Calculated properties

Q: What does CCSD(T)//ωB97X-D3(BJ) give for the dissociative attachment of a free electron to VH2 (gas phase, products VH⁻ and H) (remark: not checked against measurements)?
A: The thermodynamic threshold energy at 0 K is 1.85 eV.

Q: What does B2GP-PLYP-D3(BJ)//ωB97X-D3(BJ) give for neutral loss of NH2 on electron ionization of gaseous La(NH2)2 (products: La(NH2)⁺ + NH2 + 2 e⁻) (remark: not checked against measurements)?
A: The thermodynamic threshold energy at 0 K is 9.17 eV.

Task: estimate the r2SCAN-D4//ωB97X-D3(BJ) result for dissociative electron attachment to gas-phase AlCl2(OCH2CF3) producing AlCl2⁻ and OCH2CF3 (remark: not checked against measurements).
Answer: thermodynamic threshold energy at 0 K 2.70 eV

Task: estimate the PBE0-D3(BJ)//ωB97X-D3(BJ) result for neutral loss of OH on electron ionization of gaseous RuF(OH) (products: RuF⁺ + OH + 2 e⁻) (remark: not checked against measurements).
Answer: thermodynamic threshold energy at 0 K 12.28 eV

Q: What does r2SCAN-D4//ωB97X-D3(BJ) give for the gas-phase dissociative electron attachment e⁻ + C2F5COF → CF3CFCFO⁻ + F (parent molecule: pentafluoropropionyl fluoride) (remark: not checked against measurements)?
A: The thermodynamic threshold energy at 0 K is 1.49 eV.

Q: What does B2GP-PLYP-D3(BJ)//ωB97X-D3(BJ) give for the gas-phase ion-pair formation e⁻ + Ir(EtCp)(CO)2 → Ir(EtCp)(CO)⁻ + CO⁺ + e⁻ (remark: not checked against measurements)?
A: The thermodynamic threshold energy at 0 K is 15.46 eV.

Task: estimate the r2SCAN-D4//ωB97X-D3(BJ) result for the EI fragmentation Ru(C2H4)(CO)2 + e⁻ → [C2H4]⁺ + Ru(CO)2 + 2e⁻ (gas phase) (remark: not checked against measurements).
Answer: thermodynamic threshold energy at 0 K 11.90 eV

Task: estimate the r2SCAN-D4//ωB97X-D3(BJ) result for dissociative ionization of gaseous Fe(NO) to Fe + NO⁺ + 2 e⁻ by electron impact (remark: not checked against measurements; a ground state's spin is unsure).
Answer: thermodynamic threshold energy at 0 K 11.52 eV

Q: What does PBE0-D3(BJ)//ωB97X-D3(BJ) give for the gas-phase ion-pair formation e⁻ + SiH3(NMe2) → SiH2(NMe2)⁺ + H⁻ + e⁻ (remark: not checked against measurements)?
A: The thermodynamic threshold energy at 0 K is 9.35 eV.

Q: What does B2GP-PLYP-D3(BJ)//ωB97X-D3(BJ) give for neutral loss of SH on electron ionization of gaseous WCl5(SH) (products: WCl5⁺ + SH + 2 e⁻) (remark: not checked against measurements)?
A: The thermodynamic threshold energy at 0 K is 10.07 eV.

Task: estimate the CCSD(T)//ωB97X-D3(BJ) result for the gas-phase ion-pair formation e⁻ + SrMe → Sr⁺ + CH3⁻ + e⁻ (remark: not checked against measurements).
Answer: thermodynamic threshold energy at 0 K 6.96 eV

Task: estimate the ωB97M-V//ωB97X-D3(BJ) result for the gas-phase dissociative electron attachment e⁻ + WO2(OH) → WO2 + OH⁻ (remark: not checked against measurements; spin-contaminated).
Answer: thermodynamic threshold energy at 0 K 3.62 eV

Q: What does CCSD(T)//ωB97X-D3(BJ) give for neutral loss of SH on electron ionization of gaseous HfH3(SH) (products: HfH3⁺ + SH + 2 e⁻) (remark: not checked against measurements)?
A: The thermodynamic threshold energy at 0 K is 11.65 eV.

Q: What does r2SCAN-D4//ωB97X-D3(BJ) give for the gas-phase dissociative ionization e⁻ + SiF3(OMe) → SiF2(OMe) + F⁺ + 2 e⁻ (remark: not checked against measurements)?
A: The thermodynamic threshold energy at 0 K is 24.38 eV.

Task: estimate the ωB97M-V//ωB97X-D3(BJ) result for the electron-induced heterolysis CH2SiH3 → SiH3⁺ + CH2⁻ in the gas phase (parent molecule: silylmethyl radical) (remark: not checked against measurements).
Answer: thermodynamic threshold energy at 0 K 11.54 eV

Task: estimate the PBE0-D3(BJ)//ωB97X-D3(BJ) result for the gas-phase dissociative electron attachment e⁻ + AsHI → AsI⁻ + H (remark: not checked against measurements).
Answer: thermodynamic threshold energy at 0 K 1.24 eV